DFT results

Within r2SCAN, interstitial O at the asymmetric 35.4° grain boundary (1 -4 1)/(-11 -4 5) (Σ27) in fcc Cu (site ranked 65 of 91 from the most stable by a learned potential, 1.23 solute atoms per nm²) (remark: not checked against measurements) is found to have an energy of segregation from the most favorable bulk Cu site (negative for exothermic segregation) of -0.54 eV.